DFT results

uncovered (0001) face of cobalt, surface Co atom (bonded to 9 Co, and to 2 C and Ru of the adsorbate; 0.3 Å above the adsorbate-free surface's top heavy atom) beside intact adsorbed RuCp2, surface coverage 1.19 nm⁻² by r²SCAN on r²SCAN+rVV10 geometries (remark: partly dissociated, with a bond stretched by over 18%; at best metastable, as a reacted form is lower) → Bader charge of Co (ground state) 0.17 e, Bader charge of Co (with the core hole, counting its charge) 0.04 e, local spin moment of Co (ground state) 1.84 μB, local spin moment of Co (with the core hole) 0.43 μB
an extra Co atom in amorphous ZrO2, charge +3, mean over cells' lowest sites by DFT (r2SCAN) (remark: a learned potential made the glass) → Bader charge of Co 1.56 e, net spin moment 2.7 μB
added Co atom in a-Zr2Al2O7, total cell charge +3, mean over cells of the lowest-energy site by DFT (r2SCAN) (remark: a learned potential made the glass) → Bader charge of Co 1.54 e, net spin moment 2 μB